When Si-Si bond cleavage in Si(NH2)3-SiH3 by HF2⁻ in aqueous solution (Si-rich SiN_x cluster model) (3 extra explicit H2O, [etchant] = 1 M, associative pathway) is calculated with r2SCAN-D4/SMD//B3LYP-D4 (remark: this method missed its lab check; the change with temperature is unreliable; probably overstates the barrier, as another protonated group would leave first; a lower path may exist), the decadic logarithm of the Eyring–Polanyi rate per bond in s⁻¹ at 80 °C with etchant at 1 mol dm⁻³ is 3.3. When an individual Ta adatom at the Re(0001) B-step with triangular microfacets is calculated with r2SCAN+rVV10, the dNN(Re) at the step foot is 2.50 Å, the Bader charge at the foot of the step is 0.75 e and the magnitude of the Hirshfeld spin moment at the step's foot is 0.00 μB. We ran HSE06 + one-dimensional multiphonon theory on the (S_{Si}–Pt_{Si}) defect complex in silicon (total spin moment of 1 μB in the -1 charge state and 0 μB in the -2 charge state, with a metastable structure in the -1 charge state) (remark: it has rearranged away from the named sites; one charge is never the lowest (negative U); other routes probably dominate; such values missed their lab check badly, and real capture can be far faster) and found that its direct NMP electron capture cross section, 300 K, charge state -1 is 7.1e-24 cm², its direct NMP electron capture cross section, 450 K, charge state -1 is 1.3e-21 cm², its electron capture coefficient Cn at 300 K by direct multiphonon capture, initial charge state -1 is 1.5e-16 cm³/s and its thermal activation energy of σn near 300 K, electron capture at q = -1 is 0.38 eV. When the etch step *NiBr + *Br → NiBr2(g) (the Ni is an adatom, and takes Br from the terrace) on Ni(111) with 1.2 Br per nm² on its terrace (0.83 nm² cell) is calculated with RPBE//r2SCAN+rVV10 (remark: not checked against measurements; the open-shell product is less sure), the reaction energy to the separated products is 1.82 eV and the ΔE_des of the gaseous product is 1.93 eV. When the band of the Si-H stretch of SiH bonded to three Ir (one mode per cell) at the reacting site after the step SiH3* → SiH2* + H* (earlier: SiH4 dissociates at its bond to H) on bare Ir(111) (1.0 nm² cell) is calculated with r2SCAN+rVV10 (remark: one H had left the Si atom beforehand, which the equation doesn't show; the product may have lower forms), the average length of the stretching bonds is 1.481 Å and the Cartesian IFC between the bonded atoms in the bond direction is 17.5 eV/Å². We ran ωB97M-V/SMD//B3LYP-D4 on Ge–Ge oxidation in GeH(OH)2–GeH3 (Ge cluster model) by ClO⁻(aq) (reactants plus 3 explicit H2O, etchant conc. 1 M, multistep oxidative route) (remark: this method missed its lab check) and found that its ΔGRC relative to isolated reactants (T = 25 °C) is 22.8 kJ mol⁻¹, its Gibbs free energy of the intermediate (adduct) relative to the separated reactants at 25 °C is 33.7 kJ mol⁻¹, its Gibbs energy of the second transition state relative to the separated reactants (Ge-O forms, Ge-Ge breaks and O-Cl breaks, 25 °C) is 87.5 kJ/mol and its G(product complex) − G(separated reactants) at 25 °C is -343.1 kJ mol⁻¹. We ran transition-state theory with Eckart tunneling on CCSD(T)//ωB97X-D3(BJ) (ωB97X-V for some structures) on the addition reaction WOF4 + HF → W(OH)F5 in the gas phase (remark: not checked against measurements; may be far slower at low pressure; its basis overbinds saddles with such heavy atoms, so the barrier is probably too low) and found that its decadic logarithm of the reaction rate constant in cm³ per molecule per second at 100 °C in the high-pressure limit is -23.7, its decadic logarithm of the reaction rate constant in cm³ per molecule per second at 200 °C in the high-pressure limit is -21.5, its decadic logarithm of the reaction rate constant in cm³ per molecule per second at 300 °C in the high-pressure limit is -20.0 and its decadic logarithm of the reaction rate constant in cm³ per molecule per second at 400 °C in the high-pressure limit is -19.0. When the reaction HI* → H* + I* on Ru(0001) precovered with 2.9 tmm per nm² (1.02 nm² cell, tmm: trimethylenemethane) is calculated with rev-vdW-DF2 (remark: this method missed its lab check on clean surfaces' barriers; any barrier to entering the layer is left out), the apparent activation energy relative to the gas-phase reactant is -0.03 eV. We ran r2SCAN+rVV10 on non-polar orthorhombic HfO2 (space group Pbcn) co-doped with 6.25 cat.% Mg and 6.25 cat.% W (0 GPa, Hf28Mg2W2O64 quasirandom supercell, single configuration) and found that its average volume per cation is 36.06 Å³. We ran PBEsol ΔSCF on r2SCAN+rVV10 geometries on a surface O atom (bonded to 3 La, and to Al of the adsorbate; 0.7 Å below the adsorbate-free surface's top heavy atom) beside the adsorbed product of the step O-H* + AlMe2Cl → O-AlMeCl* + CH4 on La2O3(0001) (hexagonal, hydroxylated, 10.0 OH/nm²) (surface coverage 0.83 nm⁻²) (remark: its lab check passed, but had no case like this; one of several forms of this termination; the surface is metastable, as it has a lower form; the substrate's O line converged slowly; the product may have lower forms; a little less sure, as it converged slowly) and found that its O 1s binding energy shift relative to the substrate peak is 0.72 eV. When S on an Al site at the Al-terminated θ-CuAl2(001)/Ta-terminated WC-type TaN(0001) coincidence interface (solute in place of Al, 1.1 Å away from the interface plane, areal density one solute per 1.08 nm², 3:15 cell matching, rotation angle 15°, TaN in-plane strains of 0.1% and -3.7%) is calculated with r2SCAN meta-GGA (remark: not checked against measurements; an idealized interface, with no sites tried inside the TaN), the E_seg relative to a substitutional site in bulk CuAl2 (negative if bound) is -0.64 eV. We ran r2SCAN on r2SCAN+rVV10 geometries on a Cl atom (bonded to W) of intact adsorbed WOCl4 on bare Mo(110) (coverage 0.89 per nm²) (remark: partly dissociated, with a bond stretched by over 18%; at best metastable, as a reacted form is lower) and found that its Cl Bader charge (ground state) is -0.58 e. When aqueous [Pt(CH2N5)(OH)(H2O)2] (square planar, singlet, ligand bound by 1 ring N; ligand, in any protonation state: 5-aminotetrazolate) is calculated with B3LYP-D4/C-PCM with no outer waters, the Pt–N_ring bond distance is 1.989 Å, the Pt–OH bond length is 1.993 Å, the shortest platinum–water bond length is 2.094 Å and the max. platinum–water bond length r(Pt–Ow) is 2.107 Å. When the Os_{Ti} defect in rutile titanium dioxide (total magnetic moment 2 μB for q = +2 and 3 μB for q = +1) is calculated with HSE06 hybrid DFT (remark: depends on the cell's size; the host also self-traps holes; such energies were too low in their lab check), the vertical photoluminescence energy for hole capture at charge +1 is 0.49 eV and the E_abs for hole photoemission to the valence band from q = +2 (vertical) is 2.18 eV. We ran HSE06 hybrid DFT on In_P point defect near the interface of a coherent In0.5Ga0.5As epilayer on InP(001) (d = 8.1 Å from interface 1 into InP, NN: 4 In) (remark: one site in one model; this method missed its lab check) and found that its 0/-1 trap level above the InP valence band edge is 0.93 eV and its trap depth below the InP conduction band edge, 0/-1 transition is 0.39 eV. When a C atom (bonded to 3 H and C, and to Ti of the surface; one of 2 alike) of intact adsorbed Ti(OiPr)4 on clean C54-TiSi2(001) slab (surface coverage 0.64 nm⁻²) is calculated with PBEsol ΔSCF on r2SCAN+rVV10 geometries (remark: its lab check passed, but had no case like this; the thin slab distorts; the surface is metastable, as it has a lower form), the C 1s core-level binding energy relative to EF (calibrated against one experimental peak) is 285.03 eV. When the protonolysis reaction HfCl4 + HN(CH3)2 → Hf(N(CH3)2)Cl3 + HCl in the gas phase is calculated with CCSD(T)//ωB97X-D3(BJ) (remark: the same calculation in ωB97M-V missed its lab check on activation energies; the saddle lies below the separated products; its basis overbinds saddles with such heavy atoms, so the barrier is probably too low), the enthalpic barrier at 298 K from infinitely separated reactants along the singlet reaction path is 50.5 kJ mol⁻¹. We ran r2SCAN meta-GGA on Mn substituting for Si at the Σ5 (310)[001] symmetric tilt grain boundary in fluorite CoSi2 (1.12 solute atoms per nm²) (remark: not checked against measurements; a lower structure may exist) and found that its minimum E_seg with respect to an equivalent bulk CoSi2 site (negative if bound) is -0.99 eV. When a single F atom inserted into amorphous Ta50Si20N30 (mean of the values at each cell's most stable position) is calculated with r2SCAN meta-GGA (remark: a most stable site has a host atom moved to another place, and a lower one may have been missed; a learned potential made the glass), the nearest-neighbour distance of F is 2.12 Å and the Nc of F is 3. When the band of the symmetric Mo-O stretch of O bonded to Mo (one mode per cell) at the reacting site before the step O-MoO2Cl* + H2O → O-MoO2(OH)* + HCl (earlier: MoO2Cl2 binds at O-H and loses Cl as HCl) on a-InGaZnO4 (6.9 OH/nm²) (slab model with a cell area of 1.2 nm²) is calculated with DFT (PBEsol) (remark: not checked against measurements; one small patch, and a learned potential made the glass; rough, from few k-points), the absolute IR intensity A per cell (E ∥ surface, both directions summed) is 29 km/mol. We ran r2SCAN meta-GGA on a Zn atom (bonded to 5 O; 2.62 Å from the defect) at an O vacancy with one H 3.7 Å away (charge -1; as H on metal; the missing O was bonded to 1 In, 1 Ga and 1 Zn; the metals nearest to the vacant site are In at 2.2 Å, In at 2.6 Å, Ga at 3.3 Å, Zn at 3.6 Å and Ga at 3.8 Å) in amorphous In-Ga-Zn oxide (In:Ga:Zn = 2:1:1) (remark: not checked against measurements; a learned potential made the glass; it may ionize in a larger cell; metals trap two of the electrons, and in HSE06 such forms are almost never as stable as charge +1; includes a lasting rearrangement of the glass; without the cell's charged background, about 0.2 eV higher per unit of positive charge; with the core hole its sign may differ) and found that its initial-state Zn 1s core-level shift (CLS) from the mean Zn binding energy in the defect-free film is -0.14 eV and its initial-state Zn 1s core-level binding energy shift relative to the same atom in the defect-free structure is 0.15 eV. When a surface Hf atom (bonded to 6 O, and to F of the adsorbate; 1.6 Å below the adsorbate-free surface's top heavy atom) beside intact adsorbed CF2 on hydroxylated (-111) surface of monoclinic HfO2 with 2.3 terminal and 2.3 bridging OH groups per nm² (surface coverage 0.76 nm⁻²) is calculated with PBEsol ΔSCF on r2SCAN+rVV10 geometries (remark: its lab check passed, but had no case like this; its calibration, in a metal, may not carry over; at best metastable, as a reacted form is lower; a bond of the surface opens; less sure for a transition metal in a compound), the binding energy Eb of the hafnium 4f7/2 level with respect to the vacuum level of the surface without adsorbates (calibrated to one measured line) is 21.31 eV. When the transition state of the gas-phase ligand exchange Ti(CH3)2Cp2 + AlCl3 → Ti(CH3)Cp2Cl + Al(CH3)Cl2 (singlet pathway) is calculated with ωB97X-D3(BJ), the imaginary frequency ν‡ (absolute value) is 65 1/cm and the sum of Hirshfeld atomic charges Σq over the fragment from reactant 1 is 0.38 e. We ran HSE06 ΔSCF on r2SCAN+rVV10 geometries on a surface Si atom (bonded to 3 N, and to F of the adsorbate; 0.2 Å below the adsorbate-free surface's top heavy atom; Si-N 1.72 to 1.78 Å, Si-adsorbate F 1.56 Å) beside reacted SF6 (split into F2S (on N) and 4 × F (on Si)) on bare (0001) face of beta-Si3N4 (surface coverage 0.67 nm⁻²) (remark: its lab check passed, but had no case like this; the surface is metastable, as it has a lower form; other products may be lower) and found that its binding energy Eb of the silicon 2p3/2 level with respect to the vacuum level of the surface without adsorbates (calibrated to one measured line) is 108.15 eV and its Si 2p3/2 binding energy shift relative to the substrate peak is 1.34 eV.